Compound, System, Method, Remark, out-of-plane IR intensity per cell [km/mol]
clean 2×1-reconstructed Si(001) surface, "band of the scissor of SiH2 bonded to Si (mixed with the scissor of SiH2 bonded to two Si; one mode per cell) at the reacting site after the step Si2H6(g) → Si2H5* + H* (at the two atoms of one dimer (bare Si and bare Si)), supercell cross-section 2.4 nm²", PBEsol, not checked against measurements; the product may have lower forms, 1.3
amorphous SiO2 surface carrying 4.1 × 10¹⁴ OH/cm², "band of the bend of OH bonded to Si (the highest in wavenumber of 4 such; one mode per cell), supercell cross-section 1.5 nm²", PBEsol, "not checked against measurements; one small patch, and a learned potential made the glass", 23
"β-Si3N4(0001) (NH2: 6.0 nm⁻², NH: 6.0 nm⁻²)", "band of the antisymmetric Si-N stretch of NH bonded to two Si (one mode per cell) at the reacting site after the step N-H* + SiH2I2 → N-SiH2I* + HI, supercell cross-section 1.5 nm²", PBEsol, not checked against measurements; the product may have lower forms, 76